Calculated properties

[transition-state theory on rev-vdW-DF2//r2SCAN+rVV10] amorphous SiO2 with 4.1 OH per nm², reaction O-H* + Si3H8 → O-SiH2(SiH3)* + SiH4, 1.45 nm² cell, gas at 10 Pa (remark: this method missed its lab check on sticking probabilities; one patch of a glass that a learned potential made; the slab has a lower form; with estimated vibrations): log10 of the net turnover frequency in s⁻¹ at 150 °C, neglecting competing reactions = -15.2, log10 of the net turnover frequency in s⁻¹ at 250 °C, neglecting competing reactions = -12.5, log10 of the net turnover frequency in s⁻¹ at 350 °C, neglecting competing reactions = -10.7, log10 of the net turnover frequency in s⁻¹ at 450 °C, neglecting competing reactions = -9.4